Computed values

chlorinated α-Al₂O₃(0001) with terminal Cl at 5.1 nm⁻² and bridging OH at 5.1 nm⁻², reaction O-H* + SiH3(NiPr2) → O-SiH3* + HNiPr2 (first ligand exchange), lateral cell area of 1.37 nm² / HSE06-D3(BJ)//r²SCAN+rVV10 (remark: not checked against measurements) / adsorption energy before reaction (negative if bound) -0.41 eV / E_rxn (separated products vs. separated reactants) 0.32 eV / reaction energy at the most stable site found, from separated reactants to separated products 0.05 eV
a-Ga-Zn-O (cation ratio Ga:Zn = 1:5), Zn atom (bonded to 4 O; to 5 O without the defect; 2.79 Å from the defect) at interstitial H (charge +1; as a hydroxyl; nearest metals Zn at 2.4 Å, Zn at 2.4 Å, Zn at 2.5 Å, Zn at 2.6 Å and Zn at 2.8 Å) / DFT (r2SCAN) (remark: such values missed their lab check; a learned potential made the glass; includes a lasting rearrangement of the glass) / ⁶⁷Zn quadrupole coupling constant (C_Q) 27.4 MHz / quadrupole asymmetry parameter η 0.89
Ru(0001) with no preadsorbed species, band of the C-H stretch of CH3 bonded to N (the 4th highest in wavenumber of 4 such; one mode per cell) at the reacting site after the step Ti(NMe2)4 → Ti(NMe2)3* + NMe2*, A_cell = 1.0 nm² / rev-vdW-DF2 (remark: such values missed their lab check in r2SCAN+rVV10; the product may have lower forms) / ν̃_harm 2702 1/cm
Si₂N₂O in Cmc2₁, Crᵢ, most stable configuration on the diffusion path / DFT (r2SCAN) (remark: the supercell may bias an open shell's anisotropy; not checked against measurements) / minimum principal component of the elastic dipole tensor, charge state +1, Fermi level at the valence band maximum (positive for expansion) -3.0 eV / intermediate principal value of the elastic dipole tensor (positive = expansive) for charge state +1, Fermi level at the VBM -2.3 eV / largest principal elastic dipole component, q = +1, Fermi level referenced to and set at the VBM (positive sign for lattice dilation) -1.1 eV
hydroxylated wurtzite ZnO(101̄0) with 3.0 terminal OH, 3.0 bridging OH and 3.0 H₂O per nm², surface O atom (bonded to H and 3 Zn; donating an H bond to O; 1.8 Å below the adsorbate-free surface's top heavy atom) beside reacted acetylacetone (enol) (split into C5H7O2 (on Zn) and H (on O)), adsorbate coverage of 0.75 per nm² / r²SCAN on r²SCAN+rVV10 geometries (remark: other products may be lower) / ground-state QTAIM charge of O -1.31 e / final-state partial charge on O from Bader analysis, including the charge of the core hole -0.86 e
ferroelectric orthorhombic HfO₂, Al(Hf)-N(O) associate, charge +3, spin 1/2, on the O site with 3 Hf at a mean 2.10 Å, about C1 symmetry, nucleus: O with 1 Al at 1.89 Å and 3 Hf at 2.15 to 2.26 Å, 2.59 Å from the atom with the most spin / DD-PBE0 on HSE06 geometries (remark: the electron may be partly the host's own) / ¹⁷O hyperfine coupling (A_xx + A_yy + A_zz)/3 -0.53 MHz / anisotropic ¹⁷O hyperfine coupling constant b (A∥ = a + 2b) -2.10 MHz / ¹⁷O NQCC -1.98 MHz / net spin within the atom's Voronoi cell 0.011 electrons
alpha-quartz SiO₂ in P3₂21, Sn(Si)-Cuᵢ associate, charge 0, spin 1/2, about C1 symmetry, nucleus: O with 1 Si at 1.60 Å and 1 Sn at 1.96 Å, 1.96 Å from the atom with the most spin / PBEsol on HSE06 geometries (remark: this charge is never the stable one) / ¹⁷O hyperfine coupling (A_xx + A_yy + A_zz)/3 -68.1 MHz / anisotropic ¹⁷O hyperfine coupling constant b (A∥ = a + 2b) -16.7 MHz / ¹⁷O NQCC -4.15 MHz / net spin within the atom's Voronoi cell 0.104 electrons
the aqueous cleavage of the Si-Ge bond of SiH3-GeH3 (a cluster model of SiGe) by OH⁻ with N(CH3)4⁺, 3 further explicit waters, etchant at 1 mol/L, its parts already together, associative path / ωB97M-V/C-PCM//B3LYP-D4 (remark: this method missed its lab check; ωB97M-V's barriers for Ge and SiGe are far above those from measured etch rates) / free energy of activation ΔG_act (25 °C, max. rise from reactants or any prior minimum) 39.2 kJ/mol / log10 of the pseudo-first-order Eyring rate constant per bond in s⁻¹ at 25 °C and 1 mol/L preassociated etchant 5.9